DFT results

| formula | symmetry | case | functional | volume [Å³ per atom] |
|---|---|---|---|---|
| Co₃ZnSi₅ | No. 156 | (0001)-plane biaxial strain: +1.2% | PET-OMAD-S (machine-learned potential) | 13.0 |